First-principles data

Task: estimate the rMS-RPBEl result for sodium zirconium vanadium fluoride (NaZr2VF11) in #12.
Answer: maximum spin magnetic moment on a single atom 2.676 μ_B

Q: What does HISS give for the (001) facet of TlNiO3 (thallium nickelate) in #62 (thickness t = 7.8 Å)?
A: The maximum spin magnetic moment on a single atom is 1.069 μ_B.

Q: What does DFT-HSE06 give for V(Zr)^{×} (site 2 of 2) in zirconium titanium chromium nitride (Zr2Ti2CrN5) in #160 (supercell of 40 atoms)?
A: The maximum spin magnetic moment on a single atom is 2.583 μ_B.

Q: What does DFT-PBEsol give for the (11-20) surface of LaMnSbO6 in P312 (5.1 Å film)?
A: The maximum spin magnetic moment on a single atom is 2.250 μ_B.

Q: What does DFT-HSE06 give for Ru(Fe)^{×} (site 1 of 3) in strontium ruthenium iron oxide (Sr4RuFe3O12) in #123 (supercell of 40 atoms)?
A: The maximum spin magnetic moment on a single atom is 4.070 μ_B.

Task: estimate the DFT-r2SCAN result for Co(Nb)^{×} in double perovskite Sr2CoNbO6 in #225 (supercell of 40 atoms).
Answer: maximum spin magnetic moment on a single atom 3.194 μ_B

Task: estimate the DFT-r2SCAN result for Sn(Ni) in indium nickel oxide (InNiO3) in #161 (substitution level 1/8).
Answer: maximum spin magnetic moment on a single atom 1.357 μ_B

Task: estimate the DFT-PBEsol result for a thin film exposing the (110) face of magnesium chromium oxide (Mg2Cr2O7) (thickness t ≈ 15 Å (ordered-cell indices), S substitution at the outermost O sites).
Answer: maximum spin magnetic moment on a single atom 1.163 μ_B

Q: What does DFT-HSE06 give for the wurtzite manganese(II) telluride(11-20) surface in #186 (thickness t = 8.9 Å) (remark: not the ground state)?
A: The maximum spin magnetic moment on a single atom is 4.557 μ_B.

Task: estimate the DFT-PBEsol result for Rb2LiDyBr6 in P4/mmm.
Answer: maximum spin magnetic moment on a single atom 4.799 μ_B

Task: estimate the r²SCAN+rVV10 result for the Li3SbNi2O6(010) surface in #12 (thickness t = 8.9 Å).
Answer: maximum spin magnetic moment on a single atom 1.657 μ_B

Task: estimate the PBEsol+SOC result for a thin film exposing the (001) face of Cr2TeO6 (ca. 9 Å thick, outermost oxygen exchanged for sulfur).
Answer: maximum spin magnetic moment on a single atom 2.688 μ_B and largest single-atom μ_orb (magnitude) 0.037 μ_B

Q: What does HSE12s give for the (001) facet of GdVO4 (gadolinium orthovanadate) in #88 (thickness t = 5.6 Å)?
A: The maximum spin magnetic moment on a single atom is 6.942 μ_B.

Q: What does DFT (LDA) give for magnesium zinc nickel oxide (Mg2ZnNiO4) in #65 (remark: not the ground state)?
A: The maximum spin magnetic moment on a single atom is 1.482 μ_B.

Task: estimate the r²SCAN+D3(BJ) result for the (11-20) facet of rubidium rhodium fluoride (Rb2RhF6) in #164 (thickness t = 11.8 Å).
Answer: maximum spin magnetic moment on a single atom 0.683 μ_B

Q: What does DFT-HSE06 give for a sheet of CrClBr2 in C2/m (1 layer)?
A: The maximum spin magnetic moment on a single atom is 2.821 μ_B.

Q: What does MS-B86bl give for a neutral Rb vacancy in Rb2OsF6 in P-3m1 (27-atom cell) (remark: doubtful: the cell's symmetry or starting geometry may have kept it from a lower structure)?
A: The maximum spin magnetic moment on a single atom is 1.832 μ_B.

Q: What does r²SCAN+rVV10 give for V(N)^{×} in K2NaAg3C6N6 in #162 (supercell of 36 atoms) (remark: doubtful: differences from other cells or methods may come from unequal k-meshes, smearings or other settings)?
A: The maximum spin magnetic moment on a single atom is 1.666 μ_B.

Task: estimate the DFT-HSE06 result for the (110) facet of Mg-Mn-Au compound MgMnAu2 in #225 (thickness t = 4.5 Å) (remark: doubtful: the result may have an error that comes from the set-up or the analysis).
Answer: maximum spin magnetic moment on a single atom 4.556 μ_B

Task: estimate the DFT-HSE06 result for the (100) facet of cesium copper manganese chloride (Cs2CuMnCl6) in #139 (thickness t = 3.6 Å).
Answer: maximum spin magnetic moment on a single atom 3.847 μ_B

Q: What does DFT-PBEsol give for glaserite-type Rb1.5Na0.5RuO4?
A: The maximum spin magnetic moment on a single atom is 0.846 μ_B.

Task: estimate the DFT-PBEsol result for rhodochrosite (manganese(II) carbonate) in #167.
Answer: maximum spin magnetic moment on a single atom 4.124 μ_B
In the lab, MnCO3 (R-3c) shows an ordered moment of 5 μB (calcite, for Mn).

Q: What does r²SCAN+rVV10 give for ScCo in Pm-3m?
A: The maximum spin magnetic moment on a single atom is 1.011 μ_B.

Q: What does r²SCAN+rVV10 give for Mn substituting for Fe (site 2 of 2) in Fe2TlSnO6 in R3 (1 in 8)?
A: The maximum spin magnetic moment on a single atom is 4.178 μ_B.

Q: What does DFT-r2SCAN give for a free-standing 2D crystal of manganese palladium oxide (MnPd2O6) in #162 (2-layer-thick film)?
A: The maximum spin magnetic moment on a single atom is 2.874 μ_B.

Task: estimate the DFT-r2SCAN result for strontium plutonium oxide (SrPuO4) in #166.
Answer: maximum spin magnetic moment on a single atom 2.237 μ_B

Task: estimate the SOGGA result for Ca2FeSbO6 in #14 (remark: not the ground state).
Answer: maximum spin magnetic moment on a single atom 3.978 μ_B

Task: estimate the mTASK result for sodium lithium iridium oxide (Na2Li2IrO4) in #12.
Answer: maximum spin magnetic moment on a single atom 0.660 μ_B

Task: estimate the DFT-HSE06 result for the (100) facet of barium lanthanum iron oxide (BaLaFeO4) in #107 (thickness t = 9.4 Å).
Answer: maximum spin magnetic moment on a single atom 4.098 μ_B

Task: estimate the DFT-PBEsol result for gadolinium copper oxide (GdCuO2) in #194.
Answer: maximum spin magnetic moment on a single atom 6.776 μ_B

Q: What does DFT-HSE06 give for the (11-20) facet of francium chromium selenide (FrCrSe2) in #166 (thickness t = 3.9 Å)?
A: The maximum spin magnetic moment on a single atom is 3.349 μ_B.

Q: What does r²SCAN+D4 give for P(O) (next to 6 Sr) in ordered Ba0.25Sr0.75O in #221 (substitution level 1/16) (remark: doubtful: differences from other cells or methods may come from unequal k-meshes, smearings or other settings)?
A: The maximum spin magnetic moment on a single atom is 0.554 μ_B.